Simulation summary

DFT-r2SCAN run on α-Al2O3, In incorporated on the Al sublattice (InAl), neutral charge state finished: In-O bond length (3 nearest O atoms) = 2.01 Å, In–O bond-stretching force constant (3 nearest O neighbours) = 14.3 eV/Å², distance from In to each of its 4th through 6th closest O neighbors = 2.18 Å, radial spring constant between indium and the 4th to 6th closest oxygen atoms = 5.3 eV/Å²
DFT-HSE06 run on beta-Ga2O3, In incorporated on the Ga sublattice (InGa), charge-neutral, on the Ga(oct) sublattice finished: In-O bond length (3 nearest O atoms) = 2.09 Å, In–O bond-stretching force constant (3 nearest O neighbours) = 8.7 eV/Å², d(In–O) for the 4th nearest O atom = 2.16 Å, bond-stretching force constant k between In and its 4th closest O atom = 5.8 eV/Å², distance from In to each of its 5th through 6th closest O neighbors = 2.19 Å, radial spring constant between indium and the 5th to 6th closest oxygen atoms = 4.3 eV/Å²
DFT-r2SCAN run on monoclinic ZrO2, In incorporated on the Zr sublattice (InZr), defect charge of -1 finished: d(In–O) for the 4th nearest O atom = 2.24 Å, bond-stretching force constant k between In and its 4th closest O atom = 2.7 eV/Å², d(In–O) for the 5th nearest O atom = 2.25 Å, bond-stretching force constant k between In and its 5th closest O atom = 2.3 eV/Å², d(In–O) for the 6th nearest O atom = 2.28 Å, bond-stretching force constant k between In and its 6th closest O atom = 1.2 eV/Å²